[HSE06] ferroelectric orthorhombic hafnium dioxide, Mg_Hf–Mg_Hf center, charge -1, spin 1/2, about C1 symmetry, nucleus: Hf with 7 O at 2.06 to 2.28 Å, 4.14 Å from the atom with the most spin (remark: this charge is never the stable one; the electron may be partly the host's own; the isotropic part lacks core polarization): ¹⁷⁷Hf HFC principal value Aii (lowest in magnitude) = 0.94 MHz, intermediate-magnitude principal value of the ¹⁷⁷Hf hyperfine tensor = 0.98 MHz, hafnium-177 hyperfine interaction tensor eigenvalue farthest from zero = 2.20 MHz
[HSE06] β-Ga2O3 (C2/m), Be on Ga's site next to Hf on Ga's site, charge +1, spin 1/2, on the Ga site with 4 O at a mean 1.84 Å and the Ga site with 6 O at a mean 2.00 Å, about C1 symmetry, nucleus: Hf with 6 O at 2.02 to 2.13 Å, part of the defect, 4.68 Å from the atom with the most spin (remark: the isotropic part lacks core polarization): ¹⁷⁷Hf HFC principal value Aii (lowest in magnitude) = -0.01 MHz, intermediate-magnitude principal value of the ¹⁷⁷Hf hyperfine tensor = 0.01 MHz, hafnium-177 hyperfine interaction tensor eigenvalue farthest from zero = 0.12 MHz
[HSE06] HfZrO4 (Pc), La on Zr's site next to Ti on Hf's site, polar orthorhombic phase, Hf and Zr in alternate (001) planes, charge -2, spin 1/2, about C1 symmetry, nucleus: Hf with 7 O at 2.05 to 2.27 Å, 3.56 Å from the atom with the most spin (remark: hardly checked against measurements for such a metal; the isotropic part lacks core polarization): ¹⁷⁷Hf HFC principal value Aii (lowest in magnitude) = 5.13 MHz, intermediate-magnitude principal value of the ¹⁷⁷Hf hyperfine tensor = 5.28 MHz, hafnium-177 hyperfine interaction tensor eigenvalue farthest from zero = 6.26 MHz
[HSE06] alpha-Al2O3 (R-3c), Ca on Al's site next to Hf on Al's site, charge -1, spin 1/2, about C3 symmetry, nucleus: Hf with 6 O at 2.06 to 2.13 Å, part of the defect and with the most spin (remark: hardly checked against measurements for such a metal; the orbital term is left out, and may be large; the isotropic part lacks core polarization): ¹⁷⁷Hf HFC principal value Aii (lowest in magnitude) = 35.9 MHz, intermediate-magnitude principal value of the ¹⁷⁷Hf hyperfine tensor = 35.9 MHz, hafnium-177 hyperfine interaction tensor eigenvalue farthest from zero = 71.3 MHz
[HSE06] hexagonal La2O3 (P-3m1), Hf on La's site next to a vacancy of La, charge -3, spin 1/2, about C1 symmetry, nucleus: Hf with 5 O at 1.99 to 2.13 Å, part of the defect, 4.05 Å from the atom with the most spin (remark: not fully relaxed; probably depends on the cell's size; the isotropic part lacks core polarization): ¹⁷⁷Hf HFC principal value Aii (lowest in magnitude) = 22.1 MHz, intermediate-magnitude principal value of the ¹⁷⁷Hf hyperfine tensor = 22.3 MHz, hafnium-177 hyperfine interaction tensor eigenvalue farthest from zero = 22.7 MHz
[HSE06] hafnium orthosilicate (HfSiO₄) (I4₁/amd, tetragonal), La_Hf center, charge +1, spin 1, about C1 symmetry, nucleus: Hf with 8 O at 2.04 to 2.29 Å, 2.08 Å from the atom with the most spin, mean of 2 alike (remark: the defect's images may have set the spin's place; the isotropic part lacks core polarization): ¹⁷⁷Hf HFC principal value Aii (lowest in magnitude) = -8.40 MHz, intermediate-magnitude principal value of the ¹⁷⁷Hf hyperfine tensor = -8.87 MHz, hafnium-177 hyperfine interaction tensor eigenvalue farthest from zero = -9.53 MHz